Ge2BiSb3Te8 in Cm by GGA-PBEsol → enthalpy of formation -0.03 eV/atom
monoclinic AgCoCu₄ in Pm by GGA-PBE → enthalpy of formation 0.18 eV/atom
AlB5P6 in Amm2 by PBE+D3(BJ) → enthalpy of formation 0.16 eV/atom
tetragonal silver bismuth selenide (AgBiSe₂) in P4/mmm by DFT-LDA → enthalpy of formation -0.11 eV/atom [measured: AgBiSe2 (P-3m1): formation enthalpy = -94.1 kJ/mol (298 K, EMF)]
monoclinic LiPSe₂ in Cc by PBE+D3(BJ) → enthalpy of formation -0.54 eV/atom
monoclinic Hf₂S₇SeW₂ in Pm by SevenNet-0 (machine-learned potential) (remark: doubtful: it includes the strain energy of another functional's geometry) → enthalpy of formation -1.04 eV/atom
orthorhombic FeIr₂Sn₃ in Cmmm by r²SCAN (remark: doubtful: it includes the strain energy of another functional's geometry) → enthalpy of formation -0.09 eV/atom
LiAgF2 in Pmn21 by PBE+D3(BJ) (remark: doubtful: it includes the strain energy of another functional's geometry) → enthalpy of formation -1.93 eV/atom
tetragonal CoIrRuSi₆ in I4mm by GGA-PBEsol → enthalpy of formation -0.46 eV/atom
trigonal CdCuF₆Mn in P3̄1c by PBE+U → enthalpy of formation -2.39 eV/atom
monoclinic Hf₃NbSe₈ in C2/m by vdW-DF-cx → enthalpy of formation -1.09 eV/atom
monoclinic FeS₂SeTi₂ in C2 by GGA-PBE (remark: doubtful: it includes the strain energy of another functional's geometry) → enthalpy of formation -0.88 eV/atom
orthorhombic CoFeNiPd in Pmmm by PET-OMat-S (machine-learned potential) → enthalpy of formation -0.03 eV/atom
ZrTi3Si4 in Pmm2 by DFT-LDA → enthalpy of formation -0.60 eV/atom
rhombohedral yttrium orthoaluminate (YAlO₃) in R3̄c by SevenNet-0 (machine-learned potential) → enthalpy of formation -3.32 eV/atom [measured: YAlO3 (perovskite, Pnma): formation enthalpy = -1813.4 kJ/mol, or -3.7589 eV/atom (298 K)]
SnSSe in P3m1 by PBE+D3(BJ) → enthalpy of formation -0.44 eV/atom